DFT results

HSE06 predicts that an Y atom occupying a Hf lattice site neighboring an In atom occupying a Hf lattice site in monoclinic hafnium dioxide (charge -1, spin 1/2, about C1 symmetry, nucleus: O with 2 Hf at 2.14 to 2.18 Å, 1 In at 2.19 Å and 1 Y at 2.32 Å, 2.47 Å from the atom with the most spin) (remark: this charge is never the stable one) has a ¹⁷O isotropic hyperfine coupling constant of -15.7 MHz, a ¹⁷O anisotropic HFCC A_aniso (A∥ = A_iso + 2A_aniso) of -16.0 MHz, a site spin magnetisation (Voronoi-cell integration) of 0.092 electrons, a PAW-sphere s spin population of the atom of 0.003 electrons and a p-orbital spin population in the atom's PAW sphere of 0.082 electrons.